DFT results

Compound & Space group & System & Theory & Remark & Result \\
\hline
NaAgSc$_{2}$Te$_{3}$Se & P4/mmm, no. 123 & - & r2SCAN & - & average DOS within approximately ±0.4 eV of the Fermi level 0.260 states/eV per atom \\
Al$_{4}$HfZrC$_{5}$ & Cm, no. 8 & - & rev-vdW-DF2 & - & average DOS within approximately ±0.4 eV of the Fermi level 0.154 states/eV per atom \\
Ga$_{13}$Ge$_{2}$ & R-3m, no. 166 & - & PBE & doubtful & average DOS within approximately ±0.4 eV of the Fermi level 0.264 states/eV per atom \\
TaMoCN & P-6m2, no. 187 & - & r2SCAN & - & average DOS within approximately ±0.4 eV of the Fermi level 0.460 states/eV per atom \\
Cd$_{3}$Sb$_{2}$P$_{4}$ & P-43m, no. 215 & - & optB88-vdW & - & average DOS within approximately ±0.4 eV of the Fermi level 0.235 states/eV per atom; largest normal-mode wavenumber at the simulation cell's Brillouin-zone center 256.6 1/cm \\
AuHg3SO & Pmm2 & - & rSCAN & doubtful & average DOS within approximately ±0.4 eV of the Fermi level 0.355 states/eV per atom \\
silver & - & neutral O at an interstitial site, 27-atom simulation cell & rev-vdW-DF2 & doubtful & average DOS within approximately ±0.4 eV of the Fermi level 0.306 states/eV per atom \\
TaNbC & P3m1 & - & PW91 & - & average DOS within approximately ±0.4 eV of the Fermi level 0.378 states/eV per atom \\